Pca2₁ HfO2 with 12.5% Sc on cation sites, compensated by vacancies on 3.12% of O sites, in-plane cell vectors of the polar phase's (001) plane scaled by -2% biaxial strain, own orientation of lowest energy, one special quasi-random Hf28Sc4O62 cell by r2SCAN+rVV10 -> mean Bader charge on Sc atoms 2.12 e, mean Bader charge on Hf atoms 2.72 e, mean Bader charge on O atoms -1.36 e
Y dopant on the Hf site at the 180° (010) domain wall in orthorhombic Pca2_1 Hf0.5Zr0.5O2, tetragonal pattern conserved, polar layers in registry, cation order in alternating planes along c, ε_biax = -2% perpendicular to the polar axis, q = -1, defect at (0, 0, 0) in fractional coordinates of the non-polar parent cell, 53 Å² of wall per defect by HSE06 on r2SCAN+rVV10 geometries (remark: not checked against measurements; uncorrected for its images' field, which can attract the wall) -> absolute value of the defect energy difference between the two domains 0.015 eV
reaction Co(iPr-dad)2* → Co(CH3CH(CH3)NCHCNCH(CH3)CH3)(iPr-dad)* + H* on Co/Si-terminated CoSi(100) precovered with 10.2 H per nm², 1.56 nm² cell, iPr-dad: 1,4-diisopropyl-1,4-diazabutadiene by r2SCAN+rVV10//rev-vdW-DF2 (remark: the same calculation in rev-vdW-DF2 missed its lab check on clean surfaces' barriers; any barrier to entering the layer is left out; the slab's lower magnetic state isn't used) -> transition-state energy referenced to the vapor-phase reactant 0.69 eV
reaction Ni(acac)2* → Ni(acac)* + acac* on Ni/Si-terminated NiSi(111) precovered with 2.6 H per nm², 1.54 nm² cell, acac: acetylacetonate by harmonic transition-state theory on optB88-vdW//rev-vdW-DF2 (remark: the same calculation in rev-vdW-DF2 missed its lab check on clean surfaces' barriers; the layer rearranges into a higher form than its reference, and a lower one may exist; the path may rise further; only an estimate, as no saddle converged; may be too fast, as any rise to the separated fragments isn't counted; DFT didn't follow the whole path) -> log10 of the rate constant of the forward reaction in s⁻¹ at 200 °C 4.1, log10 of the rate constant of the forward reaction in s⁻¹ at 300 °C 5.4, log10 of the rate constant of the forward reaction in s⁻¹ at 400 °C 6.3, log₁₀ of the reaction probability per gas-surface collision at 300 °C, without blocking by the layer 0.0
one P atom on free-standing monolayer h-BN with a four-atom hole (one N and its three neighbours) whose 6 rim atoms are replaced by O by transition-state theory on rev-vdW-DF2 on r2SCAN+rVV10 geometries (remark: not checked against measurements; the atom probably desorbs more easily than it passes; assumes that the spin changes freely; rough, by a factor of ten or more; no tunnelling) -> log10 of the rate constant in s⁻¹ for crossing the barrier through the sheet from the landing site at 25 °C -19.9, log10 of the rate constant in s⁻¹ for crossing the barrier through the sheet from the landing site at 400 °C -2.7
silicon-rich amorphous SiN:H containing 13 at.% hydrogen (modeled as Si52N56H16), reaction Si-Si + NH3 → Si-NH2 + H-Si of one molecule with one Si-Si bond, at one 2.6 Å Si–Si bond selected for a low-lying TS, attacked centre linked to 2 N and 2 Si, leaving centre to 1 N and 3 Si with its back bonds at 109°, 112° and 126° to that bond by r2SCAN on r2SCAN+rVV10 geometries (remark: the same calculation in r2SCAN+rVV10 missed its lab check on reaction energies; the glass is a bond-switching model) -> ΔEr with respect to the isolated gas molecule and the empty glass host (exothermic if < 0) -0.38 eV
cyclo-CH2CH2CH2CH2CH2 adsorbed on the Al/Ru-terminated RuAl(110) surface by detailed balance with unit sticking on r2SCAN+rVV10//rev-vdW-DF2 (remark: the same calculation in rev-vdW-DF2 missed its lab check on binding energies; the slab's lower magnetic state isn't used) -> log10 of the rate constant for desorption in s⁻¹ at 200 °C 7.9, log10 of the rate constant for desorption in s⁻¹ at 300 °C 9.4, log10 of the rate constant for desorption in s⁻¹ at 400 °C 10.4
diamond cubic Si [Fd-3m], Cu interstitial defect (Cu_i), uncharged, spin magnetic moment 1 μB by GGA-PBEsol (remark: sensitive to a small gap between the defect's levels) -> diagonal element of the isotropic on-site force-constant matrix of Cu 2.9 eV/Å²